Task: estimate the PET-OMat-S (machine-learned potential) result for Ga3AlP2Sb2 (#25).
Answer: arithmetic mean of the Voigt and Reuss shear moduli 35.85 GPa, Young's modulus (Voigt–Reuss–Hill average) 89.00 GPa, ν_H 0.241 and theoretical Vickers hardness (H_v, empirical model) 5.414 GPa

Task: estimate the MACE-MPA-0 (machine-learned potential) result for Cd2ZrO4 (#95).
Answer: arithmetic mean of the Voigt and Reuss shear moduli 37.23 GPa, Young's modulus (Voigt–Reuss–Hill average) 101.5 GPa, c11 183.1 GPa, c12 85.98 GPa, c13 105.8 GPa and c33 149.8 GPa

Q: What does HSEsol give for CaMgRu2O6 (#149) (remark: not the ground state; doubtful)?
A: The arithmetic mean of the Voigt and Reuss shear moduli is 55.49 GPa, the Young's modulus (Voigt–Reuss–Hill average) is 145.4 GPa, the maximum phonon frequency at Γ (simulation cell) is 720.4 cm⁻¹, the CaRuO3–MgRuO3 mixing energy (P6322 endmembers as reference) is -61.70 meV/atom, the ν_H is 0.310 and the polycrystalline longitudinal sound velocity is 6.290 km/s.

Task: estimate the DFT-PBEsol result for lutetium pyrogermanate (#12).
Answer: arithmetic mean of the Voigt and Reuss shear moduli 51.66 GPa, Young's modulus (Voigt–Reuss–Hill average) 137.7 GPa, ν_H 0.333, polycrystalline longitudinal sound velocity 5.513 km/s and transverse elastic wave velocity in the polycrystal 2.761 km/s

Q: What does SevenNet-0 (machine-learned potential) give for Mg2PbSe2Te (#36)?
A: The arithmetic mean of the Voigt and Reuss shear moduli is 10.19 GPa, the Young's modulus (Voigt–Reuss–Hill average) is 27.90 GPa, the ν_H is 0.369, the polycrystalline longitudinal sound velocity is 3.274 km/s, the transverse elastic wave velocity in the polycrystal is 1.491 km/s and the Debye temperature from elastic constants is 156.5 K.

Q: What does DFT-PBEsol give for MgCd3S2Te2 (Cm)?
A: The arithmetic mean of the Voigt and Reuss shear moduli is 15.21 GPa, the Young's modulus (Voigt–Reuss–Hill average) is 41.31 GPa, the ν_H is 0.358, the polycrystalline longitudinal sound velocity is 3.726 km/s and the transverse elastic wave velocity in the polycrystal is 1.753 km/s.

Task: estimate the EAM (force field) result for Ni7PdAu6Al2 (C2).
Answer: arithmetic mean of the Voigt and Reuss shear moduli 37.21 GPa, Young's modulus (Voigt–Reuss–Hill average) 101.7 GPa, maximum phonon frequency at Γ (simulation cell) 286.8 cm⁻¹, Pd4Au3Al–Ni4Au3Al mixing energy (I4/mmm endmembers as reference) 3.825 meV/atom, ν_H 0.366 and polycrystalline longitudinal sound velocity 3.731 km/s

Q: What does SevenNet-l3i5 (machine-learned potential) give for Ag3AuSn4 (#64)?
A: The arithmetic mean of the Voigt and Reuss shear moduli is 9.74 GPa, the Young's modulus (Voigt–Reuss–Hill average) is 27.80 GPa, the maximum phonon frequency at Γ (simulation cell) is 154.1 cm⁻¹, the AuSn–AgSn mixing energy (P63/mmc endmembers as reference) is -7.633 meV/atom, the ν_H is 0.426 and the polycrystalline longitudinal sound velocity is 2.959 km/s.